Calculated properties

compound; space group; system; functional; remark; result
surface reaction CNH2(ads) → CNH(ads) + H(ads) on C49-TiSi2(021) with Si termination (lattice parameters a < c < b); -; -; r2SCAN+rVV10//rev-vdW-DF2; the same calculation in rev-vdW-DF2 missed its lab check; reaction barrier measured from the adsorbed reactant 1.18 eV
NiAl; Pm-3m; Fe migration by the vacancy mechanism, on Ni's site, paired with a vacancy of Ni; RPBE on r2SCAN geometries; "the same calculation in r2SCAN missed its lab check; an upper bound"; diffusion activation energy at constant vacancy concentration 2.52 eV
amorphous indium gallium oxide (In:Ga = 1:1 in atomic ratio) with interstitial hydrogen; -; realization no. 6 of the 180-atom cell; DD-PBE0 + transition-state theory with r2SCAN prefactors; "a learned potential made the glass; the activation energy is too high, to judge by measurements"; "log10 D (cm²/s) at 100 °C, q = +1 -20.7; log10 D (cm²/s) at 200 °C, q = +1 -16.6; log10 D (cm²/s) at 300 °C, q = +1 -13.9; log10 D (cm²/s) at 400 °C, q = +1 -11.9"
S-site O in free-standing 1T-ZrS2 single layer; -; -; HSE06; "a lower bound, as the guest's own compounds aren't counted; not checked against measurements"; "neutral dopant formation energy in Zr-rich conditions with O2(g) as the O reference -4.93 eV; neutral dopant formation energy in S-rich conditions with O2(g) as the O reference -2.28 eV"
interstitial H at the metastable form of the coincidence interface of IrAl(110) with O-terminated α-quartz SiO2(0001); -; one solute atom per 1.27 nm², matched at 10:6 surface cells, rotated by 0°, SiO2 strained by 1.4% and -0.6%; RPBE; "the same calculation in r2SCAN missed its lab check; an idealized interface, with no sites tried inside the SiO2; the partner has distorted; the clean interface may be only metastable; the conductor would break within itself first; the fracture surfaces are metastable; the bare oxygen-rich face may have a lower form"; change in ideal work of separation per segregant atom, Rice-Wang thermodynamic model, segregant on the IrAl fracture surface (negative if embrittling) 0.19 eV
cyclo[CH(SiI2)CHCHCHCH]* + * → cyclo[CH(SiI)CHCHCHCH]* + I* on CoSi(100) (Co/Si-terminated); -; -; RPBE//rev-vdW-DF2; "not checked against measurements; a bond is so stretched that an adsorbate may be little more than its pieces"; reaction energy relative to isolated adsorbed species, without coadsorbate interactions -0.17 eV
amorphous 10:1:1 indium-gallium-zinc oxide; -; "O atom (bonded to 2 In and 1 Ga; to 3 In and 1 Ga without the defect; 3.79 Å from the defect) at interstitial H (charge +1; as a hydroxyl; nearest metals In at 2.5 Å, In at 2.6 Å, In at 2.8 Å, In at 2.9 Å and In at 2.9 Å)"; LAK on r2SCAN geometries; "such values missed their lab check; a learned potential made the glass; the structure isn't a minimum in HSE06; includes a lasting rearrangement of the glass"; nuclear quadrupole coupling constant C_Q of ¹⁷O 4.27 MHz
BaRhGe3; I4mm; r2SCAN structure; HSE06; -; "ballistic conductance per unit area across the (001) plane 0.386 ×10¹⁵ S/m²; ballistic conductance per unit area across the (100) plane 0.329 ×10¹⁵ S/m²; ballistic conductance per unit area across the (110) plane 0.321 ×10¹⁵ S/m²; ballistic conductance per unit area across the (101) plane 0.354 ×10¹⁵ S/m²; ballistic conductance per unit area across the (111) plane 0.334 ×10¹⁵ S/m²"
MgSiO3 (amorphous); -; reaction Si-O + HF → Si-F + H-O of one molecule with one Si-O bond, minimum from a search over such bonds; rev-vdW-DF2 on r2SCAN+rVV10 geometries; "the same calculation in r2SCAN+rVV10 missed its lab check on reaction energies; a learned potential made the glass; the search is unsure in glasses with a metal"; net reaction energy E_rxn (reference: molecule in vacuum and empty glass matrix, negative values favorable) -1.20 eV
splitting of chemisorbed CH3F into adsorbed CH3 and a fluorine adatom on Al-terminated θ-CuAl2(001); -; -; rev-vdW-DF2; a structure isn't fully relaxed; "C-F bond length in the transition state (breaking bond) 1.87 Å; absolute value of the transition-state imaginary frequency, frozen slab 336 1/cm; q_Bader(ads) at the TS -0.52 e; E_ZPE(TS) − E_ZPE(IS) -0.10 eV"
incoming H atom adsorbed on Rh(111) with 15.9 Si per nm² already on the surface; -; slab area 1.57 × 10⁻¹⁴ cm² per cell; r2SCAN+rVV10//rev-vdW-DF2; "the same calculation in rev-vdW-DF2 missed its lab check on clean surfaces; the slab's lower magnetic state isn't used; the clean surface's cell may differ in width"; weakening of adsorption relative to the clean surface (positive if weaker) 0.45 eV
rutile O2Sn; -; Al_{Sn}; HSE06; "a charge may not be stable; the carriers may be the host's own; the host's gap may be too narrow; not checked against measurements"; "(2+/+) defect level above the top of the valence band 0.27 eV; (2+/+) defect level below the bottom of the conduction band 2.59 eV; (+/0) defect level above the top of the valence band 0.58 eV; (+/0) defect level below the bottom of the conduction band 2.28 eV"
vacuum-separated ZrO2 (001) slab containing 2 cation layers and constructed from the monoclinic structure (space group P21/c); -; without adsorbed species; HSE06 on r2SCAN+rVV10 geometries; "this method missed its lab check; it may have no barrier to the lower form; only metastable; the k-mesh can miss a band edge"; ionization energy from the bulk VBM averaged over both surfaces 7.95 eV
e + BF3(OH2) → F + BF2(OH2)+ + 2e (dissociative ionization, gas phase); -; -; ωB97M-V//ωB97X-D3(BJ); not checked against measurements; 0 K thermochemical threshold energy 13.05 eV
β-Si3N4(0001) with 6.0 NH2 and 6.0 NH per nm²; -; reaction N-H* + SiCl4 → N-SiCl3* + HCl (first ligand exchange), 1.50 nm² cell; RPBE//r2SCAN+rVV10; "r2SCAN+rVV10 missed its lab check on barriers; a lower path may exist"; "energy barrier measured from the adsorbed state 0.27 eV; ΔE_TS with reactants at infinite separation as reference 1.14 eV; backward barrier from an intermediate 0.12 eV; effective energy barrier including the desorption step (largest climb from any state to any later state) 1.15 eV"
NTi; #225; (100) equi-biaxial tensile straining with free Poisson relaxation perpendicular to the plane; r²SCAN; -; "strain along the plane normal under 0.8% biaxial strain -0.3 %; strain along the plane normal under 2% biaxial strain -0.8 %; strain along the plane normal under 4% biaxial strain -1.6 %"